PBEsol gives N substituting for S in SrS2 in C2/c (substitution level 1/16) a net magnetic moment of the simulation cell (spin only) of 1 Bohr magnetons and a largest local magnetic moment (spin contribution) of 0.401 Bohr magnetons.

r2SCAN+rVV10 gives vanadium substituting for W in Rb3NaW2O8 in P-3m1 (substitution level 1/6) a net magnetic moment of the simulation cell (spin only) of 1 Bohr magnetons and a largest local magnetic moment (spin contribution) of 0.382 Bohr magnetons.

BLYP predicts that a neutral missing Mg atom in Mg2MnSe3 in Cm (30 atoms/cell) (remark: not the ground state) has a net magnetic moment of the simulation cell (spin only) of 23 Bohr magnetons and a largest local magnetic moment (spin contribution) of 4.424 Bohr magnetons.

rev-vdW-DF2+U predicts that Re substituting for In in wolframite-type InVO4 in P2/c (1 in 4) has a net magnetic moment of the simulation cell (spin only) of 4 Bohr magnetons and a largest local magnetic moment (spin contribution) of 1.373 Bohr magnetons.